With r2SCAN with semicore states, we obtain for an O atom (bonded to 3 Ga at 1.83 to 1.90 Å) in gallium zinc oxide (amorphous, 5 Ga per 1 Zn) (defect-free, melt-quenched sample 8) (remark: such values missed their lab check; a learned potential made the glass) a ¹⁷O quadrupolar coupling constant C_Q of 4.36 MHz. With LAK on r2SCAN geometries, we obtain for an O atom (bonded to 1 Ga and 2 Zn; 2.97 Å from the defect) at an O vacancy (charge +2; the missing O was bonded to 4 Zn; nearest metals Zn at 2.3 Å, Zn at 2.4 Å, Zn at 2.4 Å, Zn at 3.3 Å and Zn at 3.4 Å) in InGaZnO4 with an amorphous structure (remark: such values missed their lab check; a learned potential made the glass) a ¹⁷O quadrupolar coupling constant C_Q of 4.35 MHz. Calculations on an O atom (bonded to 4 Zn; 2.70 Å from the defect) at interstitial H (charge -1; as H on metal; nearest metals Zn at 1.8 Å, Zn at 1.8 Å, Zn at 2.6 Å, Zn at 2.8 Å and Zn at 2.8 Å) in gallium zinc oxide (amorphous, 1 Ga per 5 Zn) with DFT (r2SCAN) (remark: such values missed their lab check; a learned potential made the glass; usually not the lowest form at this charge) yield a ¹⁷O quadrupolar coupling constant C_Q of 2.57 MHz and an asymmetry η_Q of the quadrupole coupling tensor of 0.55. Calculations on an O atom (bonded to 1 In and 3 Zn; to 2 In and 2 Zn without the defect; 3.30 Å from the defect) at an O vacancy with one H 2.5 Å away (charge -1; as H on metal; the missing O was bonded to 2 In, 1 Ga and 1 Zn; the metals nearest to the vacant site are In at 1.8 Å, In at 1.9 Å, In at 2.7 Å, In at 3.3 Å and Ga at 3.6 Å) in a-In–Ga–Zn–O with cation ratio In:Ga:Zn = 5:1:3 with HSE06 on r2SCAN geometries (remark: such values missed their lab check; a learned potential made the glass; it may ionize in a larger cell; metals trap two of the electrons, and in HSE06 such forms are almost never as stable as charge +1) yield a ¹⁷O quadrupolar coupling constant C_Q of -2.22 MHz.